Computed values

According to r2SCAN meta-GGA, a (101)-oriented Cs1 Ga1 Lu1 O4 Rb1 surface (Pca2<sub>1</sub>) has a surface energy σ of 0.81 J m-2.